Simulation summary

Q: What does PBEsol+DMFT give for AgCuCl6 (space group R-3)?
A: The highest long-lived on-site d-electron moment in the paramagnetic (PM) phase is 0.004 μ_B and the instantaneous d-shell moment (maximum over sites) is 0.296 μ_B.